| crystal | system | method | remark | result |
|---|---|---|---|---|
| O at the Σ17(410)[001] STGB in fcc Cu | 0.79 nm² per solute atom | r2SCAN meta-GGA | not checked against measurements | free-surface segregation energy from an interstitial site in bulk Cu (negative if bound) (solute left where the cleavage finds it) -2.22 eV |
| hydrogen segregated at the Cu(111)∥Al-terminated wz-AlN(0001) coincidence interface | Γ = 1/0.72 atoms/nm², 13:9 interface supercell, twisted by 13.9°, AlN lattice strained -2.2% and -2.2% | r2SCAN meta-GGA | not checked against measurements; an idealized interface, with no sites tried inside the AlN; the conductor would break within itself first | free-surface segregation energy from an interstitial site in bulk Cu (negative if bound) (solute on the Cu fracture surface) -0.76 eV |